First-principles data

When a S substitutional on I (S_I) in a sheet of strontium hydride iodide (1-in-8 replacement) is calculated with hybrid DFT (HSE06), the a-axis lattice constant is 4.232 Å, the separation of the outermost nuclei along the surface normal is 5.905 Å, the doped-site bond distance d_avg, averaged over the 8 nearest neighbours is 3.064 Å and the relative change in area per atom is -1.279 %.

We ran DFT (r2SCAN) on an As substitutional on S (As_S) in Ac1 Cs1 S2 (space group R-3m) (1-in-14 replacement) and found that its a-axis lattice constant is 4.507 Å, its length of lattice vector c is 24.34 Å, its doped-site bond distance d_avg, averaged over the 3 nearest neighbours is 3.176 Å and its ΔV/V (per-atom volumes) is 1.122 %.

When GdSeO3Cl (space group Pnma) is calculated with DFT (PBEsol), the a-axis lattice constant is 7.224 Å, the cell parameter along the b axis is 7.018 Å, the length of lattice vector c is 8.861 Å, the crystal density is 4.726 g/cm^3, the mean nearest-neighbor separation is 1.968 Å and the minimum atomic pair distance r_min is 1.684 Å.

When Au1 Bi1 In1 Ni3 (space group P3m1) is calculated with DFT (r2SCAN), the a-axis lattice constant is 4.447 Å and the length of lattice vector c is 5.452 Å.

We ran DFT (PBEsol) on an I substitutional on Se (I_Se) (site 2 of 3) in Ag1 La3 Se7 Sn1 (space group P6₃) (1-in-14 replacement) and found that its a-axis lattice constant is 10.77 Å, its length of lattice vector c is 6.294 Å, its mean dopant–nearest-neighbour distance is 3.039 Å and its ΔV/V (per-atom volumes) is 1.619 %.

When Te substituting for Si (site 1 of 3) in 6H-SiC (space group P63mc) (1 in 24) is calculated with DFT (r2SCAN), the a-axis lattice constant is 3.103 Å, the length of lattice vector c is 15.21 Å, the doped-site bond distance d_avg, averaged over the 4 nearest neighbours is 2.108 Å and the ΔV/V (per-atom volumes) is 2.280 %.

When Zn substituting for V in YVO4 (space group I41/amd) (1 in 8) is calculated with DFT (r2SCAN), the a-axis lattice constant is 7.140 Å, the length of lattice vector c is 6.334 Å, the doped-site bond distance d_avg, averaged over the 4 nearest neighbours is 1.866 Å and the ΔV/V (per-atom volumes) is 1.107 %.

We ran DFT (r2SCAN) on Li substituting for Fe in Co2FeSi (space group Fm-3m) (1 in 8) and found that its a-axis lattice constant is 5.574 Å, its doped-site bond distance d_avg, averaged over the 8 nearest neighbours is 2.450 Å and its ΔV/V (per-atom volumes) is -1.287 %.

We ran DFT (PBEsol) on isoferroplatinum (FePt₃) (remark: not the ground state) and found that its a-axis lattice constant is 3.858 Å. In experiments on it, a = 3.88 Å (L1_2).

When S substituting for P (site 2 of 3) in In4Al2P3As3 (space group Pmm2) (1 in 6) is calculated with DFT (r2SCAN), the a-axis lattice constant is 4.169 Å, the cell parameter along the b axis is 4.153 Å, the length of lattice vector c is 17.57 Å, the doped-site bond distance d_avg, averaged over the 4 nearest neighbours is 2.553 Å and the ΔV/V (per-atom volumes) is 0.897 %.

When Re1 S1 Se1 (space group I-4m2) is calculated with DFT (r2SCAN), the a-axis lattice constant is 6.862 Å and the length of lattice vector c is 9.701 Å.

When a S substitutional on Se (S_Se) (site 1 of 2) in As3 La8 P1 Se4 (space group R-3m) (1-in-8 replacement) is calculated with DFT (r2SCAN), the a-axis lattice constant is 8.651 Å, the length of lattice vector c is 21.30 Å, the doped-site bond distance d_avg, averaged over the 6 nearest neighbours is 3.088 Å and the ΔV/V (per-atom volumes) is -0.584 %.